First-principles data

| Compound | Symmetry | System | Functional | Remark | Result |
|---|---|---|---|---|---|
| Ga3Al3TeSe2S3 | P31m | +2% biaxial strain in the (0001) plane, other dimensions held | r²SCAN+D3(BJ) | - | lowest zone-center optical phonon frequency (negative if imaginary) 69.64 cm^-1 |
| IrCoLuGe2 | I-4m2, No. 119 | ε_biax = -1.5% in the (001) plane | HSE06 | - | lowest zone-center optical phonon frequency (negative if imaginary) 99.62 cm^-1 |
| CuSc2La | P4mm, No. 99 | - | HSE06 | - | lowest zone-center optical phonon frequency (negative if imaginary) 77.05 cm^-1 |
| AlAuZr | P63/mmc, No. 194 | -1.5% uniaxial strain parallel to [11-20] | PBEsol | - | lowest zone-center optical phonon frequency (negative if imaginary) -85.25 cm^-1 |
| MgLa2SiO6 | I4/m | - | PBEsol | - | lowest zone-center optical phonon frequency (negative if imaginary) -37.90 cm^-1; relative permittivity εr (electronic contribution, averaged over directions) 4.716; directionally averaged long-wavelength refractive index 2.172; double refraction (ne − no) 0.041 |
| SnGe4 | R3m | +1.6% uniaxial strain along [0001], other dimensions held | r²SCAN | - | lowest zone-center optical phonon frequency (negative if imaginary) 40.23 cm^-1 |
| Hg4Cd2STe5 | P3m1, No. 156 | +1.5% [1-100] uniaxial strain, lateral dimensions fixed | SOGGA | - | lowest zone-center optical phonon frequency (negative if imaginary) 14.48 cm^-1 |
| CrRu2Ga | Fm-3m | on the lattice of CrMn2Ga | r²SCAN | doubtful | lowest zone-center optical phonon frequency (negative if imaginary) 165.9 cm^-1 |